First-principles data

According to r2SCAN+rVV10//rev-vdW-DF2, cyclo[CH2CH2CH2CH2CHCH] adsorbed on Mo(321) (remark: the same calculation in rev-vdW-DF2 missed its lab check) has an adsorption energy (negative values indicate binding) of -2.20 eV and a formation energy w.r.t. CH₄(g) + H₂(g) of 3.71 eV.
According to RPA+rSE@PBEsol//r2SCAN+rVV10, RuCp2 adsorbed on Si(100)-(2×1), with one H on each dimer atom (coverage 0.85 per nm², intact) (remark: not checked against measurements) has an E_ads (negative for stable adsorption) of -0.53 eV.
At the r2SCAN+rVV10 level, O₃ on the silanol-free α-quartz SiO₂(0001) surface terminated by Si–O–Si bridges (coverage 0.70 per nm², intact) (remark: not checked against measurements) shows an E_ads (negative for stable adsorption) of -0.24 eV.
At the RPBE-D3//r2SCAN+rVV10 level, Ta(NtBu)(NEt2)3 adsorbed on β-Si3N4(0001) with 6.0 OH and 6.0 NH per nm² (coverage 0.67 per nm², intact) (remark: not checked against measurements; the surface is metastable, as it has a lower form; at best metastable, as a reacted form is lower in r2SCAN+rVV10) shows an E_ads (negative for stable adsorption) of -1.11 eV.